DFT results

With HSE06-D3(BJ)//r²SCAN+rVV10 with a ωB97M-V cluster correction, we obtain for the reaction Si2H6(g) → SiH3* + SiH3* (dissociative adsorption) at the two atoms of one dimer (bare Si and bare Si) on 2×1-reconstructed Si(001), otherwise Cl-terminated (2.36 nm² surface cell) (remark: not checked against measurements) an adsorption energy prior to reaction, negative for binding of -0.76 eV and an energy of reaction, from isolated reactants to product of -2.79 eV.
With rev-vdW-DF2//r²SCAN+rVV10, we obtain for the reaction O-SiHCl2* + H → O-SiHCl* + HCl (ligand's removal by a hydrogen atom; following O-H* + SiHCl3 → O-SiHCl2* + HCl; the grafted Si is bonded to one O of the surface) on α-cristobalite SiO$_2$(101) slab with 4.9 single Si–OH groups per square nanometer of surface (1.63 nm² supercell) (remark: not checked against measurements; no other adsorption site was searched) an adsorption energy prior to reaction (negative values indicate binding) of -0.07 eV.
Calculations on the reaction SbH3(g) → SbH2* + H* (dissociative adsorption; SbH2 goes to the Ge atom and H to the Si atom) at neighbouring atoms of two dimers in one row (bare Si and bare Ge) on clean Si(001)-(2×1) (2.36 nm² surface cell) with rev-vdW-DF2//r²SCAN+rVV10 (remark: not checked against measurements; the adsorbed state is at another site) yield an adsorption energy prior to reaction, negative for binding of -0.85 eV.
Calculations on the reaction SiHCl(g) → SiHCl* (addition to dangling bonds; the Si atom bridges the two sites) at two neighbouring atoms of a step's edge (bare Si and bare Si) on otherwise H-covered 4H-SiC(000-1) with bilayer steps (2.62 nm² cell) with ωB97M-V//r²SCAN+rVV10 (remark: not checked against measurements; a structure isn't fully relaxed; its electronic state is in doubt; one of the step's bonds has already formed) yield an adsorption energy prior to reaction, negative for binding of -3.67 eV.
With r²SCAN+rVV10, we obtain for the etch step (*N)2(*NH)Si(NH2) + HF(g) → (*N)2SiF(NH2)···*NH2 (HF adding across the Si-N back bond (to *NH)) on β-Si3N4(0001) with 6.0 NH2 and 6.0 NH per nm² (1.50 nm² cell) (remark: not checked against measurements) a pre-reaction adsorption energy, negative for a bound state of -0.80 eV and a reaction energy referenced to the separated reactants of 0.20 eV.
Calculations on the reaction SiMe3Cl → SiMe3* + Cl* (dissociative adsorption) on clean ($\bar{1}$11) facet of monoclinic HfO$_2$ (1.31 nm² surface cell) with RPBE//r²SCAN+rVV10 (remark: not checked against measurements) yield an adsorption energy prior to reaction, negative for binding of 0.21 eV and an energy of reaction, from isolated reactants to product of -0.59 eV.
Calculations on the reaction Si2H6(g) → SiH3* + SiH3* (dissociative adsorption; SiH3 goes to the Ge adatom and SiH3 to the Ge rest atom) at an adatom and the nearest rest atom (bare Ge and bare Ge) on bare Ge(111)-(2×2) surface with adatoms (1.66 nm² surface cell) with HSE06-D3(BJ)//r²SCAN+rVV10 (remark: not checked against measurements) yield an adsorption energy prior to reaction, negative for binding of -0.54 eV and an energy of reaction, from isolated reactants to product of -1.55 eV.